amorphous HfO2 between TaN(001) electrodes with 4.8 more O per nm², Ta atom (bonded to 4 N at 2.10 to 2.28 Å and 1 O at 2.16 Å; 2.3 Å from the defect's centre; in the electrode's outer plane) at an N vacancy (0.3 Å outside the electrode's outer plane) in a stack
functional: r2SCAN ΔSCF
remark: atoms' shifts narrowly missed their lab check; one small model of the interface; the stack has a lower, rebuilt form; includes a wider rearrangement of the stack; atoms move off their sites
Ta 4f core-level shift relative to the free TaF5 molecule (solid BE from E_F, molecular BE from E_vac): -12.10 eV
E_B(Ta 4f) − mean E_B(Ta 4f, defect-free electrode interior): -0.24 eV